First-principles data

[HSE06] AgAu₂SI (No. 4): calculated band gap = 1.9 eV
[r²SCAN+U] LiMgNiF₆ (No. 35): cell volume per atom = 11 Å³/atom
[r2SCAN] CaPdPo (No. 216): net magnetization = 0.0 Bohr magnetons per atom
[r²SCAN+U] Li₂Lu₂FeO₅ (No. 8): calculated minimum vertical gap between the valence and conduction bands = 3.01 eV
[r2SCAN] Ni₄PtAu (No. 123) (remark: the magnetic order is undecided): net magnetization = 0.6 Bohr magnetons per atom
[r²SCAN+rVV10] CuCd2InS4 (I-42m): D_calc = 4.81 g/cm^3, decomposition energy ΔE_d (compound minus competing phases) = 10 meV atom⁻¹, cohesive energy (E_coh) = 3.42 eV/atom
[r²SCAN+U] Mg₂MnO₃ (No. 36): largest atom-resolved magnetic moment = 4.05 μB, saturation magnetization = 0.00 T, ferromagnetic stabilization energy relative to the lowest competing magnetic order = -34 meV per magnetic atom
[r2SCAN] PdCuSn (P-62m): ΔE_f = -0.1 eV/atom